Simulation summary

## Pt9ZnIn2 intermetallic [No. 123]
DFT (r2SCAN) results
mean atoms-in-molecules (AIM) basin volume for Pt: 17.0 Å3
mean atoms-in-molecules (AIM) basin volume for Zn: 9.8 Å3
mean atoms-in-molecules (AIM) basin volume for In: 12.7 Å3

## VMn3Co4 intermetallic [No. 139]
DFT (r2SCAN) results
reflectance trough wavelength: 440 nm
reflectivity at the dip: 54 %

## Tl4WF6 [P4/mnc]
hybrid DFT (HSE06) results
theoretical Eg: 0.00 eV

## cobalt manganese selenide CoMnSe4 [No. 10]
r2SCAN+rVV10 results
μ_Co: -0.08 μB
μ_Mn: 3.16 μB